Task: estimate the optB88-vdW//rev-vdW-DF2 result for the reaction CH3N(CH2)NH2* + O* → CH3N(CH)NH2* + OH* on Ru(0001) (remark: the same calculation in rev-vdW-DF2 missed its lab check).
Answer: ETS − EIS, with the reactants adsorbed separately as the initial state 1.65 eV

Task: estimate the optB88-vdW//rev-vdW-DF2 result for the conversion of adsorbed CH2CH(CH2)O and adsorbed oxygen into adsorbed CH2CH(CH)O and adsorbed OH on Mo(111) (remark: the same calculation in rev-vdW-DF2 missed its lab check).
Answer: ETS − EIS, with the reactants adsorbed separately as the initial state 1.34 eV